Calculations on an Al–N defect pair (Al_{Hf}–N_{O}) in orthorhombic hafnium oxide (HfO2) (Pca21) (charge +1, spin 1/2, on the O site with 3 Hf at a mean 2.10 Å, about C1 symmetry, nucleus: O with 1 Al at 1.93 Å and 2 Hf at 2.05 to 2.12 Å, 2.67 Å from the atom with the most spin) with DD-PBE0 on HSE06 geometries (remark: the electron may be partly the host's own) yield a Fermi contact hyperfine coupling a_iso of ¹⁷O of -5.18 MHz, an A_dip(¹⁷O) (A∥ = A_iso + 2A_dip) of -3.19 MHz, a nuclear quadrupole coupling constant of ¹⁷O of 1.86 MHz and a N↑ − N↓ in the atom's Voronoi cell of 0.018 electrons.
With HISS, we obtain for a Ge–Na defect pair (Ge_{Si}–Na_{i}) in alpha-quartz SiO2 (net spin 1 μB at charge 0 and 0 μB at charge -1, in a metastable form at charge -1) (remark: one charge is never the lowest (negative U); such values missed their lab check) a vertical emission energy for radiative electron capture at charge state 0 of 0.73 eV, a vertical optical transition energy for electron ionization at q = -1 of 4.69 eV, a vertical emission energy for radiative hole capture at charge state -1 of 4.28 eV and a vertical photoionization energy for hole emission from charge state 0 of 8.24 eV.
Calculations on an O atom (bonded to 2 In and 1 Ga; 3.99 Å from the defect) at an O vacancy holding one H (charge -1; as H on metal; the missing O was bonded to 1 In, 2 Ga and 1 Zn; nearest metals Ga at 1.6 Å, Ga at 1.8 Å, Zn at 2.5 Å, In at 2.8 Å and Ga at 3.3 Å) in amorphous In-Ga-Zn-O (In:Ga:Zn = 2:3:1) with LAK on r2SCAN geometries (remark: such values missed their lab check; a learned potential made the glass; metals trap two of the electrons, and in HSE06 such forms are almost never as stable as charge +1) yield an electric quadrupole coupling constant C_Q of the O-17 nucleus of -2.32 MHz.
With rev-vdW-DF2, we obtain for Ni(tmeda)Cl2(ads) + AlI3(ads) → Ni(tmeda)Cl(ads) + AlClI3(ads) on NiAl(100) with Al termination (tmeda: tetramethylethylenediamine) (remark: this method puts whole depositions too far uphill; an adsorbate has partly split) a reaction energy with each species adsorbed separately of -0.38 eV.
With rev-vdW-DF2, we obtain for the reaction Ru(Me-amd)2(CO)2(g) + 10/3 O3(g) → Ru(s) + 6 CO2(g) + 4 HCN(g) + 7 H2(g) (Me-amd: N,N'-dimethylacetamidinate) (remark: this method missed its lab check, putting depositions too far uphill) an electronic energy of reaction of -17.03 eV, a Gibbs reaction energy at 200 °C, all gases at 1 bar each of -26.52 eV, a Gibbs reaction energy at 300 °C, all gases at 1 bar each of -28.17 eV and a Gibbs reaction energy at 400 °C, all gases at 1 bar each of -29.83 eV.
With RPBE//r2SCAN+rVV10, we obtain for the reaction Cu(PEt3)* + 2 Cl* → Cu vacancy + CuCl2(PEt3)(g) at a top Cu atom (originally bonded to 4 Cl) on CuCl2(001) surface (1.67 nm² cell) (remark: not checked against measurements; a lower magnetic state may exist; a state may be metastable; its electronic state is in doubt) an E_des(etch product) of -0.09 eV.
Calculations on the Ta(CH3O)I4 + CH3OH → Ta(CH3O)2I3 + HI protolysis transition state in the gas phase (singlet path) with ωB97X-D3(BJ) yield a length of the breaking Ta–I bond of 3.07 Å, a Mayer bond index of the breaking Ta···I bond of 0.47, a length of the breaking H–O bond of 1.51 Å, a Mayer bond index of the breaking H···O bond of 0.16, a d(Ta–O) of the forming bond of 1.97 Å and a Mayer bond order between the bond-forming Ta and O atoms of 0.86.
With HSE06, we obtain for an O vacancy with added H near the interface of amorphous HfO2 on amorphous Al2O3 (1.9 Å into the amorphous Al2O3 from interface 1) (remark: one site in one model) a net spin moment, q = +1 of 0.00 μ_B, a nearest-neighbor distance of the H atom, to Al, charge state +1 of 1.649 Å and a q_IAO(H), charge state +1 of -0.27 e.
Calculations on a B–Ge defect pair (B_{C}–Ge_{Si}) in 4H-SiC (4H polytype, charge 0, spin 1/2, on the hexagonal site of Si and the quasi-cubic site of C, about C1 symmetry, nucleus: B with 3 Si at 1.91 to 1.98 Å and 1 Ge at 2.01 Å, part of the defect and with the most spin) with DD-PBE0 on HSE06 geometries yield an isotropic hyperfine parameter a for ¹¹B of 9.42 MHz, a dipolar hyperfine coupling T of ¹¹B (A∥ = a_iso + 2T) of 20.4 MHz, a nuclear quadrupole coupling constant of ¹¹B of 1.99 MHz and a N↑ − N↓ in the atom's Voronoi cell of 0.287 electrons.
Calculations on Hf(CH3O)(CH3)* dissociation into Hf(CH3O)* + CH3* on the silicon-terminated (210) surface of HfSi (b < c < a setting) with harmonic transition-state theory on RPBE//rev-vdW-DF2 yield a log10 kf(200 °C) in s⁻¹ of -3.9, a log10 kf(300 °C) in s⁻¹ of -1.0, a log10 kf(400 °C) in s⁻¹ of 1.0 and a common logarithm of the rate constant of the back reaction in s⁻¹ per site, at 300 °C and unit coverages of 10.6.
Calculations on the band of the bend of CH bonded to two C, Ir and Pt (mixed with the rock of CH2 bonded to C and Ir; the 4th highest in wavenumber of 4 such; 2 modes per cell) at the reacting site after the step Pt(MeCp)Me3 → C9H15Pt* + H* (Pt(MeCp)Me3 dissociates at a C-H bond of the ring's methyl) on Ir(111), with a quarter layer of O in fcc hollows (2×2) (1.0 nm² cell) with r2SCAN+rVV10 (remark: such values missed their lab check in r2SCAN+rVV10; the product may have lower forms) yield an intensity-weighted harmonic frequency ΣI_iω_i/ΣI_i of 783 cm⁻¹ and a harmonic frequency with H replaced by D of 602 cm⁻¹.
Calculations on a surface Al atom (bonded to 9 Al, and to 2 O of the adsorbate; 0.1 Å above the adsorbate-free surface's top heavy atom) beside the adsorbed product of the step O2 → O* + O* (O2 dissociates at its O-O bond) on bare Al(111) (coverage 0.91 per nm²) with PBEsol ΔSCF on r2SCAN+rVV10 geometries (remark: its lab check passed, but had no case like this; the product may have lower forms) yield an EB(Al 2p3/2) (EF = 0, calibrated to one experimental line) of 73.53 eV and a XPS chemical shift of Al 2p3/2 from the substrate component of 0.89 eV.